Crystal & Symmetry & System & Theory & Remark & Result \\
\hline
hexagonal Mo3 Na1 Se3 & P6$_{3}$/m, hexagonal & - & DFT-HSE06 & - & calculated smallest direct gap 0.42 eV; calculated energy gap including spin-orbit interaction 0.35 eV \\
orthorhombic As6 Ba1 La7 S1 Se1 & Pmmm, orthorhombic & - & r²SCAN+rVV10 & - & density 5.86 g/cm^3; energy above the convex hull of competing phases 31 meV atom⁻¹; cohesive energy 5.47 eV atom⁻¹; DOS(E$_{F}$) 0.18 per eV per atom \\
triclinic Hf15 Ni1 O32 (1-31) surface & P1, triclinic & NSP calculation & DFT-r2SCAN & may be polar & γ$_{surf}$ 1.42 J/m2 \\
hexagonal Mg4 Pr23 Pt7 & P6$_{3}$mc, hexagonal & - & DFT-r2SCAN & 4f moments left out; the magnetic order is undecided & maximum on-site magnetic moment 0.05 Bohr magnetons; μ_0M_s 0.01 T; absolute spin polarisation at the Fermi level 3 %; energy change from FM to the most stable non-FM ordering 1 meV per magnetic atom \\
pyrochlore lanthanum zirconate (211) surface & - & - & DFT-r2SCAN & - & γ$_{surf}$ 1.71 J/m2 \\
tetragonal Al1 Ga1 La2 N4 (310) surface & I-4, tetragonal & - & DFT-r2SCAN & - & γ$_{surf}$ 1.31 J/m2 \\
AlTe & P21/c & (100) surface & r²SCAN+rVV10 & - & γ$_{surf}$ 0.10 J/m2 \\
Zr2WRe3 & R-3m & (11-23) surface & DFT-r2SCAN & - & γ$_{surf}$ 3.01 J/m2 \\
monoclinic Al2 Ba1 Hf1 O6 & C2/c, monoclinic & - & DFT-r2SCAN & - & density 5.78 g/cm^3; energy above the convex hull of competing phases 37 meV atom⁻¹; cohesive energy 6.72 eV atom⁻¹ \\
InGa3(BO3)4 & C2/c & - & r²SCAN+rVV10 & - & shear modulus 88 GPa; modulus of elasticity in tension 230 GPa \\
orthorhombic nickel tellurite (NiTeO$_{3}$) & Pnma, orthorhombic & (110) facet & r²SCAN+U & - & γ$_{surf}$ 0.61 J/m2 \\
orthorhombic Ge2 Pt3 & Pnma, orthorhombic & - & DFT-r2SCAN & - & shear modulus 56 GPa; modulus of elasticity in tension 153 GPa \\
orthorhombic I2 Na2 Sr1 Te1 & Pmmn, orthorhombic & - & r²SCAN+rVV10 & - & electron DOS mass 1.62 m_0; hole DOS mass 1.76 m_0; smallest splitting between the lowest and next conduction bands near the conduction band minimum 0.00 eV; smallest principal value of the conduction-band effective mass tensor 0.38 m_0; effective electron mass m$_{n}$* in the direction of largest mass 9.77 m_0; energy separation between the CBM and the opposite-spin conduction band edge 0.00 eV \\
Ruddlesden-Popper Sr$_{3}$Fe$_{2}$O$_{6}$ (101) surface & - & - & r²SCAN+U & - & γ$_{surf}$ 0.91 J/m2 \\
NdNi4In & F-43m & (100) surface, no spin & DFT-r2SCAN & - & γ$_{surf}$ 1.51 J/m2 \\
NaSi13C12H9 & P1 & - & derived from HSE06, and from the study of self-trapping (r²SCAN+rVV10, with the carrier's self-interaction removed), with any spin-orbit correction & - & calculated E$_{g}$ (incl. any SOC shift) − STH level depth 1.90 eV \\